Simulation summary

Calculations on a surface Co atom (bonded to 9 Co, and to C of the adsorbate; 0.1 Å above the adsorbate-free surface's top heavy atom; one of 2 alike) beside reacted CoCp2 (split into C10H8Co (on Co) and 2 × H (on Co)) on clean Co(0001) (coverage 1.19 per nm²) with RPBE ΔSCF on r²SCAN+rVV10 geometries (remark: its lab check passed, but had no case like this; its calibration, in a metal, may not carry over; other products may be lower; about the mean of a spin-split line) yield a Co 2p3/2 core-level binding energy (CLBE, Fermi-level reference, aligned to one measured peak) of 778.30 eV.
With RPBE ΔSCF on r²SCAN+rVV10 geometries, we obtain for a surface Co atom (bonded to 7 Si, and to Zr of the adsorbate; 0.6 Å below the adsorbate-free surface's top heavy atom; one of 3 alike) beside intact adsorbed Zr(NEtMe)4 on bare CoSi2(111) slab whose topmost trilayer is Si–Co–Si (coverage 0.91 per nm²) (remark: its lab check passed, but had no case like this; its calibration, in a metal, may not carry over) a Co 2p3/2 core-level binding energy (CLBE, Fermi-level reference, aligned to one measured peak) of 778.45 eV.